{"compound": "β-Si₃N₄(0001) with 6.0 OH per nm² and 6.0 NH per nm², after exchanging 6.0 OH per nm² for Cl", "system": "1.50 nm² cell", "method": "RPBE//r²SCAN+rVV10", "remark": "the starting surface has a lower form", "modification-induced vacuum level shift, measured against the potential deep inside the slab [eV]": -0.08}
{"compound": "rearranged OH-terminated amorphous Al₂O₃ with 3.6 OH/nm² replaced by Br", "system": "1.11 nm² cell", "method": "RPBE//r²SCAN+rVV10", "remark": "a rebuilt layer, which a real surface needn't reach; one patch of a glass that a learned potential made", "modification-induced vacuum level shift, measured against the potential deep inside the slab [eV]": 2.44}
{"compound": "hydroxylated bixbyite In₂O₃(111) (3.4 bridging OH/nm²) after adsorption of 0.6 HF/nm²", "system": "1.78 nm² cell", "method": "HSE06//r²SCAN+rVV10", "modification-induced vacuum level shift, measured against the potential deep inside the slab [eV]": 0.40}
{"compound": "initially bare rutile TiO2(110), after replacing 1.7 O per nm² by 2 F each", "system": "1.15 nm² cell", "method": "r²SCAN+rVV10", "remark": "a rebuilt layer, which a real surface needn't reach; sensitive to the slab's thickness", "modification-induced vacuum level shift, measured against the potential deep inside the slab [eV]": 0.62}
{"compound": "formerly bare AlN(101̄0) after exchanging 3.2 N per nm² for Cl at 3 Cl per N", "system": "0.93 nm² cell", "method": "r²SCAN+rVV10", "modification-induced vacuum level shift, measured against the potential deep inside the slab [eV]": 1.82}
{"compound": "Si(111):Cl with one Cl on every top-layer Si atom, plus 5.2 adsorbed Cl per nm²", "system": "1.15 nm² cell", "method": "HSE06//r²SCAN+rVV10", "remark": "a rebuilt layer, which a real surface needn't reach; r2SCAN+rVV10 missed its lab check on level shifts", "modification-induced vacuum level shift, measured against the potential deep inside the slab [eV]": 0.08}
{"compound": "hydroxylated α-quartz SiO₂(0001) (9.7 geminal silanols per nm²) with 6.3 OH per nm² exchanged for Cl", "system": "1.44 nm² cell", "method": "r²SCAN+rVV10", "modification-induced vacuum level shift, measured against the potential deep inside the slab [eV]": 0.44}
{"compound": "hydroxylated m-HfO₂(001) [7.6 bridging OH nm⁻², 0.9 OH nm⁻² → Br]", "system": "1.05 nm² cell", "method": "RPBE//r²SCAN+rVV10", "modification-induced vacuum level shift, measured against the potential deep inside the slab [eV]": 0.26}